superlattice built from repeated rutile TiO2/SnO2 (110) bilayers, 3 and 1 cation planes in turn, stress-free | DFT-LDA (remark: not checked against measurements; the rutile cell can't hold a distortion that may lower it) | energy with respect to 0.75 rutile TiO2 + 0.25 rutile SnO2 91.6 meV per formula unit